Simulation summary

DFT-HSE06 gives the (11-20) face of SrIn5 in P6/mmm (10.3 Å thick film) (remark: doubtful: it includes the strain energy of another functional's geometry) a surface formation energy of 0.53 J/m^2. DFT-HSE06 predicts that the neutral Al vacancy in Ni3CuAl2 in Cmmm (36 atoms per supercell) has a density of states within about 0.4 eV of the Fermi energy of 0.302 states/eV per atom. optB88-vdW predicts that the (110) face of Mg2Si3O8 in C2/m (14.2 Å thick film) has an electron affinity (EA) of 3.40 eV. HISS predicts that the (101) face of La3Ta2N6 in I4/mmm (7.9 Å thick film) has an electron affinity (EA) of 1.91 eV.